Computed values

HISS gives an As vacancy near the Al2O3/In-terminated InAs(001) interface (d = 2.0 Å from interface 1 on the InAs side, upper InAs (001) face with cation termination contacting Al2O3, 4×In coordination) (remark: one site in one model; a nearby site is lower; a lower state of another sort isn't counted; includes a wider rearrangement of the stack; the defect moves or rebonds away from this site; not converged with the cell's size; the same calculation in HSE06 missed its lab check) a transition level above valence band of InAs (+3/+1) of 0.33 eV.